According to HSE06, a Ga dangling bond (backed by three N) with added H near the interface of Al2O3 on Al0.25Ga0.75N(0001) (0.8 Å into the Al0.25Ga0.75N from interface 1, the Ga face, (0001), of Al0.25Ga0.75N against Al2O3) (remark: one site in one model; a lower structure may be missing; the passivant doesn't stay bonded at the defect; the defect moves or rebonds away from this site; not checked against measurements) has a binding energy (positive if bound) relative to interstitial H 5.0 Å into the Al0.25Ga0.75N (Fermi level at the VBM of Al0.25Ga0.75N) of 0.21 eV.